formula; space group; functional; remark; total magnetic moment per atom [μB per atom]
K2NiPt2S4; Fmmm, orthorhombic; r2SCAN+rVV10; -; 0.00
NaPrTiO4; P4/nmm; r2SCAN; 4f moments left out; 0.00
HfZrI4; P21/m; r2SCAN+rVV10; -; 0.00
Ba3Mg3Sb4; I-43d; r2SCAN+rVV10; -; 0.00
Ba3UAs4; I-43m, cubic; PBE; -; 0.00
HgBrCl; Pnma, orthorhombic; r2SCAN+rVV10; -; 0.00
EuZn5; P6/mmm, hexagonal; r2SCAN; -; 0.00
FeCo3AlSi; Immm, orthorhombic; PBE; -; 1.00